First-principles data

triclinic YAsSe₄ in P1̄, triclinic | r2SCAN+rVV10 | elastic stiffness C11 67.9 GPa | elastic stiffness C12 9.5 GPa | elastic stiffness C13 14.4 GPa | elastic stiffness C22 56.6 GPa | elastic stiffness C23 7.9 GPa | elastic stiffness C33 24.9 GPa
orthorhombic ZrRh in Cmcm, orthorhombic | DFT-r2SCAN | elastic stiffness C11 231 GPa | elastic stiffness C12 122 GPa | elastic stiffness C13 160 GPa | elastic stiffness C22 238 GPa | elastic stiffness C23 149 GPa | elastic stiffness C33 233 GPa
tetragonal CoRhIr₂ in I4̄m2, tetragonal, 193Ir Mössbauer spectrum | DFT-r2SCAN | site-averaged isomer shift δ_IS (rel. to Ir metal) 0.53 mm/s
monoclinic C₁₃H₁₃N in P2₁, monoclinic | r2SCAN+rVV10 | average Bader volume per C atom 9.6 Å³ | average Bader volume per H atom 6.5 Å³ | average Bader volume per N atom 16.2 Å³
triclinic Ge₇Si₂₅ in P1, triclinic | DFT-r2SCAN | bulk modulus B_0 92 GPa
Sm4O4Se3 in Amm2 | DFT-r2SCAN | K/G 2.60 | longitudinal acoustic velocity 4.44 km/s | transverse wave speed c_T 2.24 km/s | mean sound velocity v_m 2.51 km/s | Debye temperature (Θ_D) 279 K | κ_min 0.69 W/mK
tetragonal La₂MgNi₃Ga₄ in P4̄m2, tetragonal | DFT-r2SCAN | nearest-neighbour bond length d(Ni–Ga) 2.41 angstrom | nearest-neighbour bond length d(Mg–Ga) 2.63 angstrom | nearest-neighbour bond length d(La–Ni) 3.19 angstrom
orthorhombic WO(P₂O₇) in Pnma, orthorhombic | r2SCAN+rVV10 shifted to the HSE06 gap | E_onset (direct absorption, α = 1/μm) 3.75 eV | calculated absorption onset relative to the band gap 0.11 eV | E_onset (direct absorption, α = 10/μm) 4.82 eV | direct contribution to the absorption coefficient at 589 nm 0.00 per μm | ideal solar cell efficiency for a 0.5 μm thick absorber with direct absorption only 0.3 %